Calculated properties

With HSE06, we obtain for ScAsS (#129) a calculated occupied-unoccupied gap of 0.000 eV.
With HSE06, we obtain for a Ge-for-Zn substitution (Ge_Zn) (site 1 of 2) in α-zinc orthovanadate (1 in 6) a calculated occupied-unoccupied gap of 2.623 eV.
Calculations on TiIrCoGe (I-4m2) with vdW-DF-C09 yield a calculated occupied-unoccupied gap of 0.000 eV.
Calculations on a Cd-for-In substitution (Cd_In) (site 1 of 2) in AlIn2As3 (#186) (1 in 16) with PBEsol yield a calculated occupied-unoccupied gap of 0.000 eV.